Computed values

Zr-Ni-Zn-Al compound Zr2NiZnAl2 (space group C2/m), (010) face, 7.6 Å thin film | PBEsol | average nearest-neighbour interatomic distance: 2.536 Å | separation of the film's two opposite outermost atomic planes: 6.269 Å | closest atom–atom distance: 2.309 Å
(010) ordered Hf0.5Zr0.5O2 surface (space group P21/c), 9.8 Å thin film | PBE | average nearest-neighbour interatomic distance: 2.011 Å | separation of the film's two opposite outermost atomic planes: 9.319 Å | closest atom–atom distance: 1.977 Å